DFT results

formula  symmetry  case  method  remark  DOS near E_F (about ±0.4 eV) [states/eV per atom]
Ag5 Pt1  P6̄m2, hexagonal  -  r²SCAN+SOC  doubtful  0.339
C6 Nb1 Ta3 Ti2  P3m1, trigonal  neutral missing Ti atom (v(Ti)) (site 1 of 2), 48-atom cell  HSEsol  -  0.222
As2 Nb3 P2 Ta1  C2, monoclinic  -  r²SCAN  -  0.225
Sn2Si5C  Pm  -  optB88-vdW  -  0.223
BaIrSbF  P4/nmm  -  LDA  -  0.460
Bi1 Te3 Y4  I4/mmm, tetragonal  -  TM  -  0.528
Ba1 Co2 Si2  I4/mmm, tetragonal  -  r²SCAN  -  0.414
Ir3 La2 Pt1 Sn4  P4̄m2, tetragonal  neutral missing Sn atom (v(Sn)) (site 3 of 3), 30-atom cell  PBEsol  -  0.648